With r2SCAN + SOC, we obtain for conduction electrons in hexagonal YbCdGe (ytterbium cadmium germanide) (space group P-62m, hexagonal) (remark: The undoped crystal's own electrons and holes change the coefficient by 10 μV/K or more up to 10²⁰ per cm³ at 300 K, up to 10²¹ at 600 K and up to 10²¹ at 900 K, and the second set's often at heavier doping and lower temperature too. Those values hang on the overlap, and on giving electrons and holes the same relaxation time. r2SCAN can close a real gap) a Seebeck coefficient (1e+18 cm⁻³ doping, 600 K) of -128 uV/K, a Seebeck coefficient (1e+19 cm⁻³ doping, 600 K) of -128 uV/K, a Seebeck coefficient (1e+20 cm⁻³ doping, 600 K) of -127 uV/K and a Seebeck coefficient (1e+21 cm⁻³ doping, 600 K) of -108 uV/K.